Computed values

Q: What does rev-vdW-DF2 give for CdSnSeTe in P-6m2?
A: The DOS within ~0.2 eV of E_F is 0.190 states/eV per atom.

Q: What does PBE+D3(BJ) give for rock-salt CsH in Fm-3m?
A: The calculated minimum vertical band gap is 2.304 eV.
When it is measured, the band gap is 4.4 eV (at zero pressure).

Q: What does DFT (LDA) give for SrCo2 in Fd-3m?
A: The lowest optical-branch frequency at the BZ center (negative for an imaginary mode) is -65.95 1/cm.

Task: estimate the GFN1-xTB (tight binding) result for rhombohedral In4GaAl2P7 in R3m, rhombohedral (uniaxial strain ∥ [0001]: -1%).
Answer: average volume per atom 24 Å³/atom